Relaxed structures from a DFT study of these cases:
- Si3H8 adsorbed on Si0.5Ge0.5(100)-(2×1), with one Cl on each dimer atom
- the reaction Cl* + Si3H8 → H* + SiH(SiH3)2Cl on Si0.5Ge0.5(100)-(2×1), with one Cl on each dimer atom
- the reaction Si3H8 → SiH(SiH3)2* + H* on Si0.5Ge0.5(100)-(2×1), with one Cl on each dimer atom
- the reaction Cl* + Si3H8 → SiH3* + SiH2(SiH3)Cl on Si0.5Ge0.5(100)-(2×1), with one Cl on each dimer atom

They can include metastable forms and reference structures, such as a clean host or a free molecule. Learned potentials proposed many of the starting structures, and made any amorphous part.

A slab (8 Cl, 28 Ge, 24 H and 31 Si atoms), relaxed in r2SCAN+rVV10 with the first 32 atoms held:
91
Lattice="11.0667 0 0 0 11.0667 0 0 0 32.5" pbc="T T F"
H 3.596 0.844 6.008
H 9.13 0.837 6.006
H 4.704 1.918 6.013
H 10.255 1.961 6.027
H 0.814 3.578 6.035
H 6.37 3.603 6.013
H 1.926 4.693 6.019
H 7.489 4.716 6.039
H 9.122 6.337 6.039
H 3.593 6.368 6
H 4.722 7.494 6.027
H 10.248 7.492 6.04
H 0.82 9.111 6.042
H 6.348 9.117 6.04
H 1.931 10.231 6.012
H 7.464 10.232 6.009
Ge 2.767 0 6.954
Ge 8.3 0 6.954
Si 0 2.767 6.954
Ge 5.533 2.767 6.954
Ge 2.767 5.533 6.954
Si 8.3 5.533 6.954
Si 0 8.3 6.954
Si 5.533 8.3 6.954
Si 1.383 1.383 8.337
Ge 6.917 1.383 8.337
Si 4.15 4.15 8.337
Ge 9.683 4.15 8.337
Si 1.383 6.917 8.337
Si 6.917 6.917 8.337
Ge 4.15 9.683 8.337
Ge 9.683 9.683 8.337
Si 2.725 2.805 9.668
Si 0.047 5.514 9.696
Ge 5.536 5.533 9.718
Ge 2.753 8.28 9.735
Si 8.259 8.301 9.682
Si 5.547 11.048 9.708
Ge 0.001 0.043 9.757
Ge 8.331 2.743 9.779
Ge 4.116 1.384 10.984
Ge 9.66 6.896 10.986
Si 1.366 4.128 11.12
Si 6.936 4.162 11.062
Si 1.401 9.701 11.059
Si 9.714 1.401 11.215
Ge 4.162 6.923 11.21
Ge 6.903 9.665 11.156
Ge 5.536 2.773 12.369
Si 8.28 5.539 12.374
Ge 11.055 8.318 12.364
Si 2.773 11.057 12.371
Si 0.033 2.769 12.563
Ge 2.728 5.492 12.592
Si 5.536 8.307 12.629
Ge 8.335 11.062 12.611
Si 1.437 1.299 13.815
Si 6.969 6.845 13.844
Si 4.104 9.77 13.847
Ge 6.832 1.414 13.929
Ge 4.218 4.098 13.934
Ge 9.653 4.23 13.864
Ge 1.293 6.964 13.923
Si 9.771 9.627 13.887
Si 5.014 0.446 15.134
Ge 3.268 2.181 15.113
Ge 7.761 3.324 15.134
Si 6.038 5.094 15.123
Ge 8.809 7.783 15.085
Ge 2.246 8.884 15.09
Si 0.478 10.612 15.063
Si 10.545 6.037 15.153
Cl 11.023 0.106 16.963
Cl 5.554 5.626 17.039
Cl 2.708 2.679 17.141
Cl 11.006 5.532 17.079
Cl 8.216 8.341 17.091
Cl 2.773 8.412 17.136
Cl 5.492 11.009 17.058
Cl 8.269 2.836 17.177
H 10.996 8.297 18.71
H 9.1 0.36 19.292
H 2.064 0.151 19.374
Si 10.98 8.951 20.043
H 7.839 9.522 20.058
H 3.073 9.241 20.324
Si 9.085 10.305 20.266
Si 1.895 10.146 20.387
H 10.898 7.878 21.075
H 9.053 10.881 21.636
H 1.859 10.773 21.734

A slab (8 Cl, 28 Ge, 24 H and 31 Si atoms), relaxed in r2SCAN+rVV10 with the first 32 atoms held:
91
Lattice="11.0667 0 0 0 11.0667 0 0 0 32.5" pbc="T T F"
H 3.596 0.844 6.008
H 9.13 0.837 6.006
H 4.704 1.918 6.013
H 10.255 1.961 6.027
H 0.814 3.578 6.035
H 6.37 3.603 6.013
H 1.926 4.693 6.019
H 7.489 4.716 6.039
H 9.122 6.337 6.039
H 3.593 6.368 6
H 4.722 7.494 6.027
H 10.248 7.492 6.04
H 0.82 9.111 6.042
H 6.348 9.117 6.04
H 1.931 10.231 6.012
H 7.464 10.232 6.009
Ge 2.767 0 6.954
Ge 8.3 0 6.954
Si 0 2.767 6.954
Ge 5.533 2.767 6.954
Ge 2.767 5.533 6.954
Si 8.3 5.533 6.954
Si 0 8.3 6.954
Si 5.533 8.3 6.954
Si 1.383 1.383 8.337
Ge 6.917 1.383 8.337
Si 4.15 4.15 8.337
Ge 9.683 4.15 8.337
Si 1.383 6.917 8.337
Si 6.917 6.917 8.337
Ge 4.15 9.683 8.337
Ge 9.683 9.683 8.337
Si 2.724 2.805 9.668
Si 0.047 5.514 9.696
Ge 5.537 5.533 9.717
Ge 2.752 8.281 9.736
Si 8.259 8.301 9.682
Si 5.546 11.047 9.708
Ge 0.002 0.043 9.758
Ge 8.332 2.743 9.779
Ge 4.113 1.38 10.984
Ge 9.662 6.898 10.986
Si 1.364 4.126 11.12
Si 6.938 4.163 11.06
Si 1.401 9.702 11.062
Si 9.716 1.4 11.217
Ge 4.162 6.923 11.208
Ge 6.905 9.666 11.156
Ge 5.537 2.769 12.361
Si 8.282 5.541 12.371
Ge 11.056 8.32 12.368
Si 2.77 11.057 12.379
Si 0.034 2.767 12.568
Ge 2.725 5.492 12.587
Si 5.536 8.309 12.627
Ge 8.337 11.062 12.614
Si 1.435 1.298 13.829
Si 6.97 6.849 13.838
Si 4.104 9.769 13.85
Ge 6.831 1.416 13.925
Ge 4.215 4.092 13.919
Ge 9.651 4.23 13.864
Ge 1.295 6.962 13.923
Si 9.773 9.628 13.895
Si 5.017 0.444 15.132
Ge 3.274 2.182 15.117
Ge 7.755 3.328 15.131
Si 6.03 5.097 15.101
Ge 8.811 7.78 15.086
Ge 2.249 8.878 15.099
Si 0.48 10.608 15.081
Si 10.547 6.035 15.152
Cl 11.051 0.073 16.995
Cl 5.495 5.662 16.996
Cl 2.743 2.7 17.148
Cl 11 5.538 17.082
Cl 8.253 8.331 17.104
Cl 2.76 8.399 17.144
Cl 5.505 10.997 17.051
Cl 8.254 2.846 17.178
H 8.087 5.557 18.99
H 5.414 8.069 19.092
H 5.882 2.912 19.562
H 4.284 4.707 19.746
Si 7.261 5.74 20.212
Si 6.335 7.888 20.244
H 7.378 8.945 20.185
Si 5.539 4.147 20.313
H 8.15 5.572 21.394
H 5.554 8.067 21.496
H 5.281 3.79 21.731

A slab (8 Cl, 28 Ge, 24 H and 31 Si atoms), relaxed in r2SCAN+rVV10 with the first 32 atoms held:
91
Lattice="11.0667 0 0 0 11.0667 0 0 0 32.5" pbc="T T F"
H 3.596 0.844 6.008
H 9.13 0.837 6.006
H 4.704 1.918 6.013
H 10.255 1.961 6.027
H 0.814 3.578 6.035
H 6.37 3.603 6.013
H 1.926 4.693 6.019
H 7.489 4.716 6.039
H 9.122 6.337 6.039
H 3.593 6.368 6
H 4.722 7.494 6.027
H 10.248 7.492 6.04
H 0.82 9.111 6.042
H 6.348 9.117 6.04
H 1.931 10.231 6.012
H 7.464 10.232 6.009
Ge 2.767 0 6.954
Ge 8.3 0 6.954
Si 0 2.767 6.954
Ge 5.533 2.767 6.954
Ge 2.767 5.533 6.954
Si 8.3 5.533 6.954
Si 0 8.3 6.954
Si 5.533 8.3 6.954
Si 1.383 1.383 8.337
Ge 6.917 1.383 8.337
Si 4.15 4.15 8.337
Ge 9.683 4.15 8.337
Si 1.383 6.917 8.337
Si 6.917 6.917 8.337
Ge 4.15 9.683 8.337
Ge 9.683 9.683 8.337
Si 2.724 2.804 9.671
Si 0.047 5.513 9.697
Ge 5.542 5.528 9.715
Ge 2.754 8.279 9.733
Si 8.257 8.303 9.683
Si 5.545 11.047 9.711
Ge 11.063 0.05 9.752
Ge 8.33 2.744 9.78
Ge 4.119 1.386 10.991
Ge 9.656 6.894 10.984
Si 1.397 9.708 11.043
Si 1.359 4.122 11.126
Si 6.94 4.163 11.068
Si 9.713 1.403 11.219
Ge 4.168 6.917 11.2
Ge 6.905 9.669 11.162
Ge 11.053 8.329 12.343
Ge 5.547 2.769 12.379
Si 8.287 5.538 12.382
Si 2.76 11.058 12.364
Ge 8.332 0.007 12.623
Si 0.018 2.773 12.581
Ge 2.738 5.485 12.58
Si 5.541 8.294 12.623
Si 1.426 1.294 13.822
Si 4.097 9.759 13.817
Ge 4.226 4.097 13.934
Ge 9.612 4.21 13.895
Si 6.968 6.831 13.852
Ge 1.297 6.966 13.88
Si 9.772 9.626 13.879
Ge 6.854 1.447 13.961
Si 5.01 0.434 15.087
Ge 3.269 2.175 15.1
Si 6.063 5.056 15.126
Si 10.563 6.043 15.118
Ge 8.818 7.777 15.072
Ge 2.252 8.868 15.075
Si 0.484 10.591 15.064
Ge 7.782 3.296 15.279
Cl 11.046 0.011 16.997
Cl 5.509 5.641 17.024
Cl 5.447 10.916 17.005
Cl 2.733 2.648 17.147
Cl 0.072 5.665 17.052
Cl 8.277 8.322 17.101
Cl 2.758 8.389 17.124
H 9.991 2.825 17.441
Si 8.545 3.141 17.549
H 8.41 4.558 17.985
H 7.863 0.308 18.792
Si 7.551 1.719 19.118
H 6.09 1.936 19.211
H 7.593 6.725 19.586
H 6.594 4.581 20.123
H 8.193 2.076 20.41
Si 7.572 5.607 20.55
H 8.916 5.006 20.682
Cl 6.992 6.323 22.384

A slab (8 Cl, 28 Ge, 24 H and 31 Si atoms), relaxed in r2SCAN+rVV10 with the first 32 atoms held:
91
Lattice="11.0667 0 0 0 11.0667 0 0 0 32.5" pbc="T T F"
H 3.596 0.844 6.008
H 9.13 0.837 6.006
H 4.704 1.918 6.013
H 10.255 1.961 6.027
H 0.814 3.578 6.035
H 6.37 3.603 6.013
H 1.926 4.693 6.019
H 7.489 4.716 6.039
H 9.122 6.337 6.039
H 3.593 6.368 6
H 4.722 7.494 6.027
H 10.248 7.492 6.04
H 0.82 9.111 6.042
H 6.348 9.117 6.04
H 1.931 10.231 6.012
H 7.464 10.232 6.009
Ge 2.767 0 6.954
Ge 8.3 0 6.954
Si 0 2.767 6.954
Ge 5.533 2.767 6.954
Ge 2.767 5.533 6.954
Si 8.3 5.533 6.954
Si 0 8.3 6.954
Si 5.533 8.3 6.954
Si 1.383 1.383 8.337
Ge 6.917 1.383 8.337
Si 4.15 4.15 8.337
Ge 9.683 4.15 8.337
Si 1.383 6.917 8.337
Si 6.917 6.917 8.337
Ge 4.15 9.683 8.337
Ge 9.683 9.683 8.337
Si 2.725 2.805 9.668
Si 0.047 5.514 9.696
Ge 5.536 5.533 9.718
Ge 2.753 8.28 9.735
Si 8.259 8.301 9.682
Si 5.546 11.048 9.709
Ge 0.001 0.044 9.757
Ge 8.331 2.743 9.779
Ge 4.116 1.384 10.985
Ge 9.659 6.896 10.986
Si 1.366 4.128 11.12
Si 6.937 4.163 11.062
Si 1.401 9.701 11.059
Si 9.714 1.401 11.215
Ge 4.162 6.923 11.21
Ge 6.904 9.665 11.156
Ge 5.537 2.773 12.37
Si 8.28 5.539 12.375
Ge 11.055 8.319 12.363
Si 2.773 11.057 12.371
Si 0.033 2.769 12.564
Ge 2.728 5.492 12.592
Si 5.536 8.307 12.63
Ge 8.335 11.062 12.612
Si 1.437 1.298 13.815
Si 6.969 6.846 13.846
Si 4.104 9.771 13.847
Ge 6.832 1.414 13.93
Ge 4.218 4.098 13.935
Ge 9.653 4.23 13.865
Ge 1.292 6.964 13.921
Si 9.771 9.627 13.887
Si 5.013 0.446 15.134
Ge 3.267 2.182 15.113
Ge 7.761 3.324 15.135
Si 6.039 5.094 15.124
Ge 8.81 7.784 15.087
Ge 2.246 8.883 15.09
Si 0.478 10.612 15.064
Si 10.546 6.038 15.153
Cl 11.024 0.109 16.964
Cl 5.555 5.627 17.04
Cl 2.709 2.681 17.141
Cl 11.008 5.538 17.08
Cl 8.227 8.343 17.095
Cl 2.776 8.402 17.133
Cl 5.49 11.007 17.058
Cl 8.27 2.836 17.179
H 10.999 8.342 18.736
H 2.167 0.118 19.322
H 9.326 0.574 19.424
H 7.915 9.761 19.955
Si 11.022 9.008 20.063
H 3.128 9.209 20.322
Si 9.189 10.445 20.296
Si 1.977 10.148 20.367
H 10.912 7.951 21.106
H 1.967 10.814 21.695
H 9.111 10.91 21.705

A slab (8 Cl, 28 Ge, 24 H and 31 Si atoms), relaxed in r2SCAN+rVV10 with the first 32 atoms held:
91
Lattice="11.0667 0 0 0 11.0667 0 0 0 32.5" pbc="T T F"
H 3.596 0.844 6.008
H 9.13 0.837 6.006
H 4.704 1.918 6.013
H 10.255 1.961 6.027
H 0.814 3.578 6.035
H 6.37 3.603 6.013
H 1.926 4.693 6.019
H 7.489 4.716 6.039
H 9.122 6.337 6.039
H 3.593 6.368 6
H 4.722 7.494 6.027
H 10.248 7.492 6.04
H 0.82 9.111 6.042
H 6.348 9.117 6.04
H 1.931 10.231 6.012
H 7.464 10.232 6.009
Ge 2.767 0 6.954
Ge 8.3 0 6.954
Si 0 2.767 6.954
Ge 5.533 2.767 6.954
Ge 2.767 5.533 6.954
Si 8.3 5.533 6.954
Si 0 8.3 6.954
Si 5.533 8.3 6.954
Si 1.383 1.383 8.337
Ge 6.917 1.383 8.337
Si 4.15 4.15 8.337
Ge 9.683 4.15 8.337
Si 1.383 6.917 8.337
Si 6.917 6.917 8.337
Ge 4.15 9.683 8.337
Ge 9.683 9.683 8.337
Si 2.725 2.805 9.668
Si 0.046 5.513 9.698
Ge 5.536 5.533 9.716
Ge 2.753 8.28 9.735
Si 8.259 8.302 9.681
Si 5.545 11.048 9.71
Ge 0.001 0.044 9.755
Ge 8.33 2.743 9.779
Ge 4.112 1.383 10.988
Ge 9.658 6.898 10.986
Si 1.366 4.125 11.12
Si 6.935 4.162 11.061
Si 1.4 9.702 11.057
Si 9.715 1.4 11.214
Ge 4.165 6.923 11.208
Ge 6.904 9.664 11.156
Ge 5.536 2.774 12.369
Si 8.278 5.541 12.373
Ge 11.054 8.323 12.361
Si 2.767 11.056 12.377
Si 0.035 2.763 12.564
Ge 2.733 5.49 12.588
Si 5.537 8.306 12.631
Ge 8.338 11.06 12.613
Si 1.433 1.296 13.829
Si 4.103 9.768 13.848
Ge 6.834 1.415 13.926
Ge 4.219 4.098 13.937
Ge 9.65 4.225 13.854
Si 6.97 6.845 13.851
Ge 1.299 6.967 13.908
Si 9.777 9.628 13.893
Si 5.015 0.446 15.129
Ge 3.268 2.183 15.118
Ge 7.765 3.322 15.135
Si 6.039 5.092 15.128
Si 10.554 6.032 15.129
Ge 8.819 7.78 15.087
Ge 2.246 8.878 15.093
Si 0.479 10.607 15.087
Cl 11.047 0.053 17.006
Cl 11.049 5.502 17.041
Cl 5.551 5.622 17.043
Cl 5.498 10.995 17.047
Cl 2.712 2.682 17.146
Cl 8.274 8.337 17.108
Cl 2.743 8.387 17.138
Cl 8.291 2.821 17.171
H 8.187 5.619 18.852
H 0.073 7.772 19.276
H 0.276 3.75 19.497
Si 8.883 5.687 20.163
H 9.431 2.547 20.334
Si 10.115 7.668 20.345
H 9.226 8.856 20.27
Si 10.225 3.795 20.475
H 7.842 5.686 21.23
H 10.805 7.684 21.662
H 10.808 3.832 21.841

A slab (8 Cl, 28 Ge, 24 H and 31 Si atoms), relaxed in r2SCAN+rVV10 with the first 32 atoms held:
91
Lattice="11.0667 0 0 0 11.0667 0 0 0 32.5" pbc="T T F"
H 3.596 0.844 6.008
H 9.13 0.837 6.006
H 4.704 1.918 6.013
H 10.255 1.961 6.027
H 0.814 3.578 6.035
H 6.37 3.603 6.013
H 1.926 4.693 6.019
H 7.489 4.716 6.039
H 9.122 6.337 6.039
H 3.593 6.368 6
H 4.722 7.494 6.027
H 10.248 7.492 6.04
H 0.82 9.111 6.042
H 6.348 9.117 6.04
H 1.931 10.231 6.012
H 7.464 10.232 6.009
Ge 2.767 0 6.954
Ge 8.3 0 6.954
Si 0 2.767 6.954
Ge 5.533 2.767 6.954
Ge 2.767 5.533 6.954
Si 8.3 5.533 6.954
Si 0 8.3 6.954
Si 5.533 8.3 6.954
Si 1.383 1.383 8.337
Ge 6.917 1.383 8.337
Si 4.15 4.15 8.337
Ge 9.683 4.15 8.337
Si 1.383 6.917 8.337
Si 6.917 6.917 8.337
Ge 4.15 9.683 8.337
Ge 9.683 9.683 8.337
Si 2.725 2.805 9.668
Si 0.047 5.514 9.697
Ge 5.536 5.533 9.717
Ge 2.753 8.28 9.734
Si 8.258 8.301 9.682
Si 5.546 11.048 9.709
Ge 0.001 0.044 9.757
Ge 8.331 2.743 9.778
Ge 4.115 1.383 10.988
Ge 9.66 6.897 10.986
Si 1.366 4.127 11.121
Si 6.936 4.161 11.059
Si 1.402 9.702 11.058
Si 9.714 1.402 11.215
Ge 4.161 6.923 11.209
Ge 6.903 9.665 11.156
Ge 5.538 2.774 12.37
Si 8.28 5.536 12.37
Ge 11.057 8.32 12.363
Si 2.771 11.056 12.376
Si 0.034 2.768 12.565
Ge 2.728 5.493 12.593
Si 5.534 8.308 12.628
Ge 8.336 11.063 12.611
Si 1.434 1.297 13.822
Si 6.966 6.842 13.836
Ge 6.833 1.416 13.93
Ge 4.219 4.1 13.935
Ge 9.652 4.229 13.862
Ge 1.294 6.966 13.922
Si 9.775 9.631 13.885
Si 4.103 9.769 13.85
Si 5.014 0.447 15.132
Ge 3.268 2.183 15.112
Ge 7.762 3.325 15.137
Si 6.04 5.095 15.125
Si 10.543 6.039 15.148
Ge 8.807 7.783 15.068
Ge 2.246 8.882 15.097
Si 0.477 10.611 15.076
Cl 11.028 0.09 16.982
Cl 5.564 5.63 17.042
Cl 2.71 2.689 17.138
Cl 10.996 5.534 17.078
Cl 2.764 8.398 17.14
Cl 8.186 8.359 17.06
Cl 5.497 11.014 17.055
Cl 8.275 2.847 17.182
H 11.008 8.414 18.7
H 8.239 6.107 19.413
H 7.613 9.938 19.556
H 9.475 0.384 19.778
Si 10.374 8.394 20.043
H 10.294 5.221 20.316
Si 8.884 10.184 20.284
Si 9.317 6.338 20.407
H 0.388 8.557 21.056
H 8.563 10.357 21.724
H 8.719 6.326 21.767

A slab (7 Cl, 28 Ge, 19 H and 29 Si atoms), relaxed in r2SCAN+rVV10 with the first 32 atoms held:
83
Lattice="11.0667 0 0 0 11.0667 0 0 0 32.5" pbc="T T F"
H 3.596 0.844 6.008
H 9.13 0.837 6.006
H 4.704 1.918 6.013
H 10.255 1.961 6.027
H 0.814 3.578 6.035
H 6.37 3.603 6.013
H 1.926 4.693 6.019
H 7.489 4.716 6.039
H 9.122 6.337 6.039
H 3.593 6.368 6
H 4.722 7.494 6.027
H 10.248 7.492 6.04
H 0.82 9.111 6.042
H 6.348 9.117 6.04
H 1.931 10.231 6.012
H 7.464 10.232 6.009
Ge 2.767 0 6.954
Ge 8.3 0 6.954
Si 0 2.767 6.954
Ge 5.533 2.767 6.954
Ge 2.767 5.533 6.954
Si 8.3 5.533 6.954
Si 0 8.3 6.954
Si 5.533 8.3 6.954
Si 1.383 1.383 8.337
Ge 6.917 1.383 8.337
Si 4.15 4.15 8.337
Ge 9.683 4.15 8.337
Si 1.383 6.917 8.337
Si 6.917 6.917 8.337
Ge 4.15 9.683 8.337
Ge 9.683 9.683 8.337
Si 2.725 2.805 9.668
Si 0.048 5.513 9.697
Ge 5.537 5.533 9.715
Ge 2.754 8.276 9.737
Si 8.258 8.302 9.681
Si 5.545 11.05 9.708
Ge 0.001 0.044 9.755
Ge 8.332 2.744 9.783
Ge 4.116 1.386 10.986
Ge 9.661 6.898 10.985
Si 1.366 4.127 11.122
Si 6.935 4.167 11.061
Si 1.402 9.703 11.054
Si 9.722 1.403 11.218
Ge 4.162 6.913 11.213
Ge 6.902 9.665 11.152
Ge 5.529 2.786 12.368
Si 8.282 5.542 12.372
Ge 11.055 8.324 12.362
Si 2.768 11.059 12.367
Si 0.048 2.763 12.574
Ge 2.734 5.476 12.606
Si 5.532 8.307 12.624
Ge 8.333 11.066 12.603
Si 1.473 1.308 13.833
Si 6.961 6.845 13.84
Si 4.1 9.773 13.835
Ge 6.827 1.421 13.908
Ge 9.655 4.227 13.861
Ge 1.297 6.966 13.916
Si 9.764 9.632 13.884
Ge 4.193 4.052 13.966
Si 0.476 10.621 15.048
Si 4.996 0.469 15.098
Ge 7.755 3.325 15.121
Si 6.024 5.09 15.109
Si 10.539 6.048 15.134
Ge 8.802 7.786 15.078
Ge 2.242 8.891 15.085
Ge 3.24 2.176 15.233
Cl 11.036 0.111 16.964
Cl 5.562 5.653 17.029
Cl 5.565 10.961 16.993
Cl 10.986 5.589 17.082
Cl 8.276 8.314 17.111
Cl 2.743 8.441 17.145
Cl 8.263 2.852 17.174
Si 2.787 2.45 17.562
H 1.503 3.159 17.751
H 2.737 1.092 18.146
H 3.912 3.222 18.138

A slab (7 Cl, 28 Ge, 19 H and 29 Si atoms), relaxed in r2SCAN+rVV10 with the first 32 atoms held:
83
Lattice="11.0667 0 0 0 11.0667 0 0 0 32.5" pbc="T T F"
H 3.596 0.844 6.008
H 9.13 0.837 6.006
H 4.704 1.918 6.013
H 10.255 1.961 6.027
H 0.814 3.578 6.035
H 6.37 3.603 6.013
H 1.926 4.693 6.019
H 7.489 4.716 6.039
H 9.122 6.337 6.039
H 3.593 6.368 6
H 4.722 7.494 6.027
H 10.248 7.492 6.04
H 0.82 9.111 6.042
H 6.348 9.117 6.04
H 1.931 10.231 6.012
H 7.464 10.232 6.009
Ge 2.767 0 6.954
Ge 8.3 0 6.954
Si 0 2.767 6.954
Ge 5.533 2.767 6.954
Ge 2.767 5.533 6.954
Si 8.3 5.533 6.954
Si 0 8.3 6.954
Si 5.533 8.3 6.954
Si 1.383 1.383 8.337
Ge 6.917 1.383 8.337
Si 4.15 4.15 8.337
Ge 9.683 4.15 8.337
Si 1.383 6.917 8.337
Si 6.917 6.917 8.337
Ge 4.15 9.683 8.337
Ge 9.683 9.683 8.337
Si 2.725 2.805 9.668
Si 0.048 5.513 9.697
Ge 5.537 5.533 9.716
Ge 2.754 8.276 9.737
Si 8.258 8.301 9.681
Si 5.545 11.05 9.708
Ge 0.001 0.044 9.755
Ge 8.332 2.744 9.783
Ge 4.116 1.386 10.987
Ge 9.661 6.897 10.985
Si 1.366 4.127 11.123
Si 6.934 4.165 11.062
Si 1.401 9.702 11.054
Si 9.722 1.403 11.218
Ge 4.161 6.913 11.214
Ge 6.901 9.665 11.152
Ge 5.528 2.785 12.371
Si 8.282 5.541 12.373
Ge 11.054 8.323 12.36
Si 2.768 11.057 12.367
Ge 8.333 -0.001 12.603
Si 0.048 2.763 12.574
Ge 2.733 5.476 12.606
Si 5.532 8.308 12.623
Si 1.473 1.308 13.833
Si 6.96 6.845 13.838
Si 4.1 9.772 13.836
Ge 6.827 1.42 13.913
Ge 9.656 4.227 13.863
Ge 1.296 6.966 13.915
Si 9.765 9.632 13.883
Ge 4.193 4.054 13.968
Si 0.478 10.619 15.048
Si 4.995 0.467 15.101
Ge 7.754 3.328 15.123
Si 6.024 5.092 15.11
Si 10.538 6.051 15.134
Ge 8.801 7.787 15.076
Ge 2.243 8.888 15.085
Ge 3.239 2.175 15.233
Cl 11.038 0.108 16.964
Cl 5.566 5.664 17.029
Cl 5.56 10.965 16.999
Cl 10.986 5.596 17.083
Cl 8.275 8.321 17.108
Cl 2.743 8.429 17.144
Cl 8.26 2.856 17.177
Si 2.765 2.473 17.556
H 1.465 3.159 17.716
H 3.869 3.277 18.128
H 2.733 1.126 18.166

A slab (7 Cl, 28 Ge, 17 H and 28 Si atoms), relaxed in r2SCAN+rVV10 with the first 32 atoms held:
80
Lattice="11.0667 0 0 0 11.0667 0 0 0 32.5" pbc="T T F"
H 3.596 0.844 6.008
H 9.13 0.837 6.006
H 4.704 1.918 6.013
H 10.255 1.961 6.027
H 0.814 3.578 6.035
H 6.37 3.603 6.013
H 1.926 4.693 6.019
H 7.489 4.716 6.039
H 9.122 6.337 6.039
H 3.593 6.368 6
H 4.722 7.494 6.027
H 10.248 7.492 6.04
H 0.82 9.111 6.042
H 6.348 9.117 6.04
H 1.931 10.231 6.012
H 7.464 10.232 6.009
Ge 2.767 0 6.954
Ge 8.3 0 6.954
Si 0 2.767 6.954
Ge 5.533 2.767 6.954
Ge 2.767 5.533 6.954
Si 8.3 5.533 6.954
Si 0 8.3 6.954
Si 5.533 8.3 6.954
Si 1.383 1.383 8.337
Ge 6.917 1.383 8.337
Si 4.15 4.15 8.337
Ge 9.683 4.15 8.337
Si 1.383 6.917 8.337
Si 6.917 6.917 8.337
Ge 4.15 9.683 8.337
Ge 9.683 9.683 8.337
Si 2.725 2.805 9.666
Si 0.046 5.515 9.698
Ge 5.537 5.534 9.716
Ge 2.754 8.277 9.737
Si 8.258 8.302 9.682
Si 5.547 11.048 9.708
Ge 0 0.043 9.756
Ge 8.332 2.743 9.782
Ge 4.116 1.383 10.982
Ge 9.659 6.9 10.989
Si 1.366 4.127 11.118
Si 6.936 4.165 11.06
Si 1.399 9.701 11.055
Si 9.715 1.398 11.219
Ge 4.165 6.92 11.213
Ge 6.904 9.665 11.156
Ge 5.533 2.779 12.363
Si 8.278 5.543 12.375
Ge 11.051 8.328 12.367
Si 2.769 11.056 12.364
Si 0.042 2.762 12.564
Ge 2.733 5.483 12.593
Si 5.538 8.31 12.632
Ge 8.333 11.06 12.617
Si 1.461 1.304 13.819
Si 4.101 9.777 13.84
Ge 6.821 1.417 13.921
Ge 4.204 4.069 13.942
Ge 9.654 4.224 13.854
Si 6.966 6.846 13.852
Ge 1.297 6.964 13.909
Si 9.77 9.631 13.905
Si 4.988 0.468 15.123
Ge 7.757 3.324 15.122
Si 6.026 5.086 15.112
Si 10.555 6.029 15.135
Ge 8.817 7.773 15.095
Ge 2.247 8.88 15.082
Si 0.492 10.62 15.064
Ge 3.245 2.187 15.167
H 2.829 2.529 16.599
Cl 0.045 0.121 16.987
Cl 5.537 5.602 17.037
Cl 5.521 10.977 17.026
Cl 11.04 5.511 17.058
Cl 8.281 8.296 17.125
Cl 2.75 8.4 17.134
Cl 8.266 2.848 17.171

A molecule (1 Cl, 7 H and 3 Si atoms), relaxed in r2SCAN+rVV10:
11
pbc="F F F"
Cl -1.646 1.5 -1.446
Si -0.191 0.135 -0.87
H 0.363 -0.468 -2.111
Si 1.481 1.299 0.274
H 2.049 2.364 -0.589
H 0.907 1.912 1.497
H 2.562 0.357 0.664
Si -1.219 -1.511 0.432
H -2.305 -2.171 -0.334
H -1.789 -0.889 1.653
H -0.212 -2.528 0.83

A slab (8 Cl, 28 Ge, 24 H and 31 Si atoms), relaxed in r2SCAN+rVV10 with the first 32 atoms held:
91
Lattice="11.0667 0 0 0 11.0667 0 0 0 32.5" pbc="T T F"
H 3.596 0.844 6.008
H 9.13 0.837 6.005
H 4.705 1.918 6.013
H 10.255 1.961 6.027
H 0.814 3.578 6.036
H 6.37 3.603 6.013
H 1.926 4.693 6.019
H 7.489 4.716 6.039
H 9.122 6.337 6.039
H 3.593 6.367 6
H 4.722 7.495 6.027
H 10.248 7.492 6.04
H 0.82 9.111 6.042
H 6.348 9.117 6.04
H 1.931 10.231 6.012
H 7.464 10.232 6.009
Ge 2.767 0 6.954
Ge 8.3 0 6.954
Si 0 2.767 6.954
Ge 5.533 2.767 6.954
Ge 2.767 5.533 6.954
Si 8.3 5.533 6.954
Si 0 8.3 6.954
Si 5.533 8.3 6.954
Si 1.383 1.383 8.337
Ge 6.917 1.383 8.337
Si 4.15 4.15 8.337
Ge 9.683 4.15 8.337
Si 1.383 6.917 8.337
Si 6.917 6.917 8.337
Ge 4.15 9.683 8.337
Ge 9.683 9.683 8.337
Si 2.724 2.807 9.667
Si 0.046 5.514 9.699
Ge 5.537 5.532 9.717
Ge 2.753 8.279 9.736
Si 8.26 8.301 9.681
Si 5.546 11.048 9.71
Ge 0.001 0.044 9.757
Ge 8.33 2.743 9.781
Ge 4.115 1.387 10.983
Ge 9.657 6.898 10.987
Si 1.366 4.126 11.12
Si 6.937 4.163 11.064
Si 1.399 9.701 11.058
Si 9.715 1.4 11.216
Ge 4.166 6.923 11.207
Ge 6.907 9.664 11.155
Ge 5.536 2.776 12.37
Si 8.28 5.542 12.377
Ge 11.052 8.322 12.363
Si 2.771 11.061 12.368
Si 0.034 2.764 12.565
Ge 2.732 5.49 12.588
Si 5.541 8.305 12.627
Ge 8.339 11.06 12.616
Si 1.436 1.295 13.823
Si 4.107 9.773 13.833
Ge 6.832 1.414 13.926
Ge 4.218 4.099 13.938
Ge 9.651 4.226 13.861
Si 6.969 6.847 13.854
Ge 1.294 6.961 13.909
Si 9.776 9.626 13.898
Si 5.012 0.444 15.128
Ge 3.268 2.182 15.116
Ge 7.761 3.323 15.135
Si 6.037 5.094 15.131
Si 10.553 6.032 15.144
Ge 8.816 7.778 15.096
Ge 2.256 8.875 15.071
Si 0.486 10.605 15.081
Cl 11.051 0.081 16.992
Cl 5.494 10.998 17.048
Cl 2.711 2.681 17.145
Cl 11.036 5.522 17.063
Cl 5.555 5.611 17.05
Cl 8.259 8.314 17.117
Cl 2.855 8.35 17.085
Cl 8.286 2.837 17.172
H 0.037 8.362 18.703
H 2.732 10.804 19.261
H 1.959 5.559 19.555
H 3.641 7.255 19.85
Si 0.697 8.475 20.029
H 0.682 0.604 20.192
Si 2.306 6.791 20.31
Si 1.686 10.579 20.29
H 10.714 8.305 21.072
H 2.324 10.648 21.631
H 2.41 6.448 21.751
